DFT results

Within r²SCAN+rVV10, a freestanding (100)-oriented antipolar Pbca Hf0.5Zr0.5O2 thin film with a thickness of 6 cation layers (indexed using lattice parameters 10.0, 5.2 and 5.1 Å, Hf planes alternating with Zr planes, 2 exchange(s) of type O → 2 F per 27 Å² on each of the two surfaces) (remark: not checked against measurements) is found to have a cation interlayer distance d_1,2, counted from the surface and averaged over the two sides of the slab of 2.547 angstrom, a cation interlayer distance d_2,3, counted from the surface and averaged over the two sides of the slab of 2.672 angstrom and a cation interlayer distance d_3,4, counted from the surface and averaged over the two sides of the slab of 2.351 angstrom.
Within r²SCAN+rVV10, a free-standing HfO2 slab (parent phase: polar orthorhombic Pca21, orientation: (111), cation layers: 2) (polar axis [001], substitutions of 2 F for one O, 4 per side per 45 Å², surfaces named by the polarization before relaxation) (remark: not checked against measurements; the film left that phase as it relaxed, and what it became depends on the search; the phase may yet survive in DFT) is found to have a d_1,2 (cation layers numbered from the P+ surface) of 3.223 angstrom.
Within r²SCAN+rVV10, a free-standing ZrO2 slab (parent phase: polar orthorhombic Pca21, orientation: (010), cation layers: 6) (polar axis along [001], (1×2) surface cell, no adsorbates) (remark: not checked against measurements) is found to have a distance between cation planes 1 and 2, counting from the side with the higher vacuum potential of 2.535 angstrom, a distance between cation planes 2 and 3, counting from the side with the higher vacuum potential of 2.597 angstrom, a distance between cation planes 3 and 4, counting from the side with the higher vacuum potential of 2.448 angstrom, a distance between cation planes 4 and 5, counting from the side with the higher vacuum potential of 2.704 angstrom and a distance between cation planes 5 and 6, counting from the side with the higher vacuum potential of 2.285 angstrom.